Computed values

half-Heusler HfIrAs (space group F-43m) / optB88-vdW / volume: 19.4 Å³/atom